{"compound": "AuTlBr4", "space_group": "#12", "system": "sheet, number of layers: 3", "method": "HSE", "electron affinity [eV]": 5.69}
{"compound": "BeH2", "space_group": "I-42d", "system": "(110) surface, 8.3 Å film", "method": "GGA-PBEsol", "electron affinity [eV]": 3.87}
{"compound": "ZrTi2Sn2Se10", "system": "neutral Se vacancy (next to 1 Sn and 2 Ti) in a sheet, 30-atom cell", "method": "r²SCAN", "electron affinity [eV]": 5.23}
{"compound": "Al2GeTe(110) surface", "space_group": "#122", "system": "film thickness 10.5 Å", "method": "r²SCAN", "electron affinity [eV]": 4.32}
{"compound": "KBrF6", "space_group": "R-3m", "system": "(11-20) surface, 11.5 Å film", "method": "r2SCAN+rVV10", "electron affinity [eV]": 4.46}
{"compound": "CsLiTeCl6", "space_group": "P312", "system": "(11-20) surface, 9.9 Å film", "method": "HSE", "electron affinity [eV]": 4.61}
{"compound": "InAl4As3Sb2", "space_group": "Imm2", "system": "(010) surface, 6.3 Å film", "method": "r²SCAN", "electron affinity [eV]": 4.88}
{"compound": "Ca2MgO3(11-20) surface", "space_group": "#164", "system": "film thickness 6.5 Å", "method": "HSE", "electron affinity [eV]": 1.23}